DFT results

With DFT (PBEsol), we obtain for a neutral H interstitial in Cs2LaLuS4 in P-3m1 (32-atom cell) (remark: doubtful: the cell isn't fully relaxed) a total spin moment per cell of 0.558 μ_B and a maximum local spin moment of 0.040 μ_B.
With PET-OMat-S (machine-learned potential), we obtain for TaCo2NiSi5 in P3m1 an atomic volume of 14 Å³/atom.
With PET-OMat-S (machine-learned potential), we obtain for Sc$_{2}$IrAl in P4/mmm, #123 an enthalpy of formation of -0.8 eV/atom.
Calculations on Ge substituting for Bi (site 3 of 4) in Bi4Ta2O11 in P-1 (1 in 8) with ωB97X (remark: doubtful) yield a computed largest gap near E$_{F}$ of 6.853 eV.
With DFT (LDA), we obtain for tetragonal Rb4Li4SeSTe2 in #107 an atomic volume of 27 Å³/atom.
With rev-vdW-DF2, we obtain for a Cd$_\text{Cu}$ center in Pt$_{7}$Cu in Fm-3m, #225 (1 out of 4) an electronic DOS in a window of about ±0.4 eV centered on the Fermi energy of 1.120 states/eV per atom.
Calculations on V$_{3}$Rh$_{5}$ in Amm2, #38 with PBEsol+DMFT yield a largest local d moment surviving at long times in the paramagnet of 0.530 μ_B, a max. d-shell μ$_{inst}$ of 1.968 μ_B and a mass enhancement m*/m of 1.380.
With DFT (r2SCAN), we obtain for Ba$_{2}$Ir$_{3}$O$_{8}$ in C2/m, #12 a unit-cell parameter a of 11.93 Å, a length of lattice vector b of 6.449 Å and a lattice constant c of 5.445 Å.